Task: estimate the r²SCAN result for Au on Si's site next to B on Si's site in diamond cubic Si (space group Fd-3m) (net spin 1 μB at charge +1 and 2 μB at charge 0) (remark: the spin is unsure; such values missed their lab check).
Answer: ΔE_rel at q = +1, initial geometry q = 0 0.03 eV, Huang-Rhys parameter for charge state +1, from the relaxed geometry of charge state 0 1.7, 1D effective phonon energy ħΩ, charge +1, +1/0 CCD 20 meV, ΔE_rel at q = 0, initial geometry q = +1 0.03 eV, Huang-Rhys parameter for charge state 0, from the relaxed geometry of charge state +1 1.6 and 1D effective phonon energy ħΩ, charge 0, +1/0 CCD 20 meV